Calculated properties

Ti4TaRu (C2/m) by MACE-MPA-0 (machine-learned potential) => lowest optical phonon at the zone centre (negative if imaginary) 96.03 cm⁻¹
Mg4RhNi (P4/mmm) by DFT-PBEsol => lowest optical phonon at the zone centre (negative if imaginary) 71.53 cm⁻¹
monoclinic PtHgCl6 (No. 12) by rVV10 => lowest optical phonon at the zone centre (negative if imaginary) 43.78 cm⁻¹
Au4Cu (I4/mmm) by EAM (force field) => lowest optical phonon at the zone centre (negative if imaginary) 50.19 cm⁻¹
Pd7Au5 (C2/m) by MACE-MPA-0 (machine-learned potential) => lowest optical phonon at the zone centre (negative if imaginary) 44.59 cm⁻¹
orthorhombic Al3Au2RhZrHf2 (No. 38) by MACE-MPA-0 (machine-learned potential) => lowest optical phonon at the zone centre (negative if imaginary) 83.88 cm⁻¹
orthorhombic Rh5W (No. 38) by DFT-PBEsol => lowest optical phonon at the zone centre (negative if imaginary) 96.96 cm⁻¹
cubic PdRhScMg (No. 216) by PET-MAD-S 1.6 (machine-learned potential) => lowest optical phonon at the zone centre (negative if imaginary) 141.1 cm⁻¹
trigonal CuAg3Co2 (No. 156) by DFT (r2SCAN) => lowest optical phonon at the zone centre (negative if imaginary) 36.63 cm⁻¹
tetragonal Zn3Ni4Ge (No. 139) by DFT-PBEsol => lowest optical phonon at the zone centre (negative if imaginary) 146.3 cm⁻¹
rhombohedral LaH2I (No. 166) by rVV10 => lowest optical phonon at the zone centre (negative if imaginary) 36.60 cm⁻¹
monoclinic Al5NAs4 (No. 8) by DFT-PBEsol => lowest optical phonon at the zone centre (negative if imaginary) 77.90 cm⁻¹
trigonal Sn2Zn2CaSr (No. 156) by PET-OMAD-S (machine-learned potential) => lowest optical phonon at the zone centre (negative if imaginary) 81.78 cm⁻¹
orthorhombic CoV5 (No. 65) by DFT-PBEsol => lowest optical phonon at the zone centre (negative if imaginary) 144.9 cm⁻¹
hexagonal HfSc2B6 (No. 191) by DFT-PBEsol => lowest optical phonon at the zone centre (negative if imaginary) 222.9 cm⁻¹
MgCd4O5 (I4/m) by DFT-PBEsol => lowest optical phonon at the zone centre (negative if imaginary) 107.8 cm⁻¹